Simulation summary

Within DFT-r2SCAN, V_O near the a-Hf₀.₅Zr₀.₅O₂/a-SiO₂ interface (at a depth of 1.2 Å in amorphous Hf₀.₅Zr₀.₅O₂ from interface 1) (remark: one site in one model; a metastable level in HSE06; the same calculation in HSE06 missed its lab check) is found to have an E(+1/0) − E_V, with E_V of amorphous Hf₀.₅Zr₀.₅O₂ of 3.06 eV.